First-principles data

- half-Heusler TaFeSb (space group F-43m, No. 216): DFT (r2SCAN) high-frequency dielectric constant 19.4, ionic permittivity 14.8, index of refraction (n) 4.40, birefringence 0.000, normal-incidence reflectance below the band gap 0.397, electronic part of the polarisability (αel) 10.6 Å³ per formula unit
- Ba6Ni5O15 (space group R32, No. 155): hybrid DFT (HSE06) high-frequency dielectric constant 5.05, index of refraction (n) 2.25, birefringence 0.433, normal-incidence reflectance below the band gap 0.148, electronic part of the polarisability (αel) 49.8 Å³ per formula unit
- La2ZrSe5 (space group Pnma): r2SCAN and r2SCAN+rVV10 high-frequency dielectric constant 9.75, ionic permittivity 11.9, index of refraction (n) 3.12, birefringence 0.150, normal-incidence reflectance below the band gap 0.265, electronic part of the polarisability (αel) 35.3 Å³ per formula unit
- YAgTeS (space group R-3m, No. 166): hybrid DFT (HSE06) high-frequency dielectric constant 7.73, index of refraction (n) 2.78, birefringence 0.064, normal-incidence reflectance below the band gap 0.222, electronic part of the polarisability (αel) 16.8 Å³ per formula unit
- MgMnSi2O6 (space group C2/c, No. 15): hybrid DFT (HSE06) high-frequency dielectric constant 2.79, index of refraction (n) 1.67, birefringence 0.008, normal-incidence reflectance below the band gap 0.063, electronic part of the polarisability (αel) 10.2 Å³ per formula unit [experimental value: MgMnSi2O6 (kanoite, P21/c): refractive index = 1.715 (at 589 nm, least principal value, natural, Mn1.02Mg0.88Fe0.10)]
- BaHgSnS4 (space group Ama2): r2SCAN and r2SCAN+rVV10 high-frequency dielectric constant 5.37, index of refraction (n) 2.32, birefringence 0.324, normal-incidence reflectance below the band gap 0.158, electronic part of the polarisability (αel) 27.6 Å³ per formula unit, highest polar LO phonon frequency 394 cm-1
- K2AgVS4 (space group Fddd, No. 70): r2SCAN and r2SCAN+rVV10 (remark: has imaginary modes) high-frequency dielectric constant 4.61, ionic permittivity 2.77, index of refraction (n) 2.15, birefringence 0.355, normal-incidence reflectance below the band gap 0.133, electronic part of the polarisability (αel) 26.4 Å³ per formula unit
- CuGaTeS (space group I212121): hybrid DFT (HSE06) high-frequency dielectric constant 8.11, index of refraction (n) 2.85, birefringence 0.022, normal-incidence reflectance below the band gap 0.231, electronic part of the polarisability (αel) 15.3 Å³ per formula unit
- trigonal Se (space group P3121): r2SCAN and r2SCAN+rVV10 high-frequency dielectric constant 10.7, ionic permittivity 1.13, index of refraction (n) 3.27, birefringence 0.775, normal-incidence reflectance below the band gap 0.282, electronic part of the polarisability (αel) 4.90 Å³ per formula unit [experimental value: electronic permittivity = 6.6 (in the basal plane, crystalline, infrared), refractive index = 2.744 (trigonal, at 4000 nm, in the basal plane), size of the birefringence = 1.04 (trigonal)]
- TbMoO4F (space group P21/c, No. 14): hybrid DFT (HSE06) high-frequency dielectric constant 3.33, index of refraction (n) 1.83, birefringence 0.046, normal-incidence reflectance below the band gap 0.085, electronic part of the polarisability (αel) 10.3 Å³ per formula unit
- C2H5N3NaO4PS (space group P-1, No. 2): hybrid DFT (HSE06) high-frequency dielectric constant 2.62, index of refraction (n) 1.62, birefringence 0.227, normal-incidence reflectance below the band gap 0.056, electronic part of the polarisability (αel) 15.8 Å³ per formula unit
- Ag2GaBO4 (space group I-4, No. 82): hybrid DFT (HSE06) high-frequency dielectric constant 4.05, index of refraction (n) 2.01, birefringence 0.024, normal-incidence reflectance below the band gap 0.113, electronic part of the polarisability (αel) 10.8 Å³ per formula unit